Calculated properties

bare MgO(100), surface Mg atom (bonded to 5 O, and to N of the adsorbate; 0.1 Å above the adsorbate-free surface's top heavy atom; one of 2 alike) beside intact adsorbed SiMe2(NMe2)2, coverage 0.71 per nm²
functional: r2SCAN+rVV10
shortest Mg–O bond length: 2.12 Å
longest Mg–O bond length: 2.21 Å
d(Mg–N_ads): 2.45 Å